Calculated properties

H-covered Si(001)-2×1, reaction Ge (second layer) + Si (top layer) → Ge (top layer) + Si (second layer) (direct exchange between the top two layers; the two bonded atoms swap places directly, with no adatom or vacancy to help), slab model with a 2.36 nm² lateral cell
functional: HSE06-D3(BJ)//r2SCAN+rVV10
remark: not checked against measurements; a bare dimer is flat rather than buckled in some state; a higher saddle may lie on the way
barrier height: 3.71 eV
reverse activation energy: 3.61 eV

the gas-phase dissociation GaF2(NH2)⁻ → GaF(NH2) + F⁻
functional: ωB97M-V//ωB97X-D3(BJ)
remark: not checked against measurements
0 K dissociation energy: 3.00 eV

wurtzite aluminium nitride, point defect Ca(Al), μi = μi(pure element) for every species
functional: DFT-HSE06
remark: a lower state may be missing; not checked against measurements
defect formation energy at mid-gap: 3.14 eV
favoured charge state with the Fermi energy at the middle of the band gap: -1 e
defect formation energy at the valence band maximum (q = +1): 4.46 eV
defect formation energy at the valence band maximum (q = 0): 4.93 eV
defect formation energy at the valence band maximum (q = -1): 5.94 eV

amorphous GaZnO_x (Ga/Zn = 2/1), Ga atom (with a share of the trapped electrons; neighbours O at 1.88, 1.89 and 1.92 Å; nearest metal Ga at 2.41 Å; 4.38 Å from the defect) at interstitial H (charge -1; as a hydroxyl; nearest metals Ga at 2.5 Å, Ga at 2.5 Å, Zn at 2.9 Å, Ga at 3.0 Å and Ga at 3.2 Å)
functional: HSE06 on r2SCAN geometries
remark: such values missed their lab check; a learned potential made the glass; metals trap two of the electrons, and in HSE06 such forms are almost never as stable as charge +1; includes a lasting rearrangement of the glass
C_Q (e²qQ/h) of ⁷¹Ga: -22.2 MHz
asymmetry parameter of the nuclear quadrupole interaction: 0.28

gas-phase dissociation GaH(OMe)2⁺ (rearranged) → GaH(OMe) + OCH3⁺ (rearranged)
functional: ωB97M-V//ωB97X-D3(BJ)
remark: not checked against measurements
0 K dissociation energy: 2.16 eV

gas-phase dissociative ionization e⁻ + IrCp(CO)(N2) → IrCp(CO) + N2⁺ + 2 e⁻
functional: B2GP-PLYP-D3(BJ)//ωB97X-D3(BJ)
remark: not checked against measurements; a ground state's spin is unsure
Eth (thermochemical, 0 K): 17.21 eV

CH2C(CH)CCH* dissociation to CH2C(C)CCH* + H* over the Ru/Si-terminated CsCl-type RuSi(110) slab
functional: harmonic transition-state theory on rev-vdW-DF2
remark: this method missed its lab check on barriers; the surface itself rearranges
log10 k_fwd (s⁻¹) at 200 °C: 3.6
log10 k_fwd (s⁻¹) at 300 °C: 5.4
log10 k_fwd (s⁻¹) at 400 °C: 6.6
log₁₀(k_−1/s⁻¹), reverse step, per site with θ = 1 for each reacting adsorbate, T = 300 °C: 9.4

bare Ir(111), C atom (bonded to H and 2 C, and to Ir of the surface) of intact adsorbed (1,3-cyclohexadiene)(methylcyclopentadienyl)iridium, coverage 0.98 per nm²
functional: r2SCAN ΔSCF on r2SCAN+rVV10 geometries
remark: its lab check passed, but had no case like this; partly dissociated, with a bond stretched by over 18%
EB(C 1s) (EF = 0, calibrated to one experimental line): 283.84 eV

SiOCH model surface of methylated a-SiO2 (2.8 Si-CH3/nm², 1.4 OH/nm²), reaction O-H* + Mo(MeCp)(CO)2(NO) → O-Mo(CO)2(NO)* + MeCpH (Mo(MeCp)(CO)2(NO) = dicarbonyl(methylcyclopentadienyl)(nitrosyl)molybdenum), 1.45 nm² of surface per supercell
functional: r2SCAN+rVV10
remark: one patch of a glass that a learned potential made; the slab may have a lower form
interatomic distance across the newly formed Mo–O bond in the relaxed product: 1.93 Å

amorphous TiO2 with 4.1 OH per nm², reaction C5H13O3Si* + H2 → C5H14O3Si + H* at a full inhibitor layer of trimethoxy(propyl)silane (bound by Si(nPr)(OMe)3 + H* → SiC5H13O2* + CH4O; 2.0 per nm²), 1.46 nm² cell, gas at 10 Pa
functional: transition-state theory on r2SCAN+rVV10
remark: this method missed its lab check on layers' densities and losses; one patch of a glass that a learned potential made; with estimated vibrations
lg(k_des/s⁻¹) for gaseous product desorption, T = 250 °C: 11.9
log10 γ (γ = reaction probability per collision) at 250 °C: -21.8

InGaZnO4 quenched into the amorphous state at 270 K ps⁻¹, O atom (bonded to 2 In and 2 Zn; to 3 In and 1 Zn without the defect; 3.44 Å from the defect) at interstitial H (charge +1; as a hydroxyl; nearest metals Zn at 2.6 Å, Zn at 2.6 Å, Zn at 2.7 Å, In at 2.9 Å and Ga at 3.1 Å)
functional: LAK on r2SCAN geometries
remark: such values missed their lab check; a learned potential made the glass
¹⁷O quadrupolar coupling constant C_Q: -1.73 MHz

Ti-doped tetragonal HfO2 (P42/nmc) with 12.5% of the cation sites substituted, coherent with the (001) plane of the polar phase at 0% biaxial strain, in its own most stable orientation, one SQS supercell (Hf28Ti4O64)
functional: DFT (LDA)
remark: not checked against measurements; the tetragonal cell is distorted, and is tetragonal only on average
average ion-clamped dielectric constant ε∞: 5.37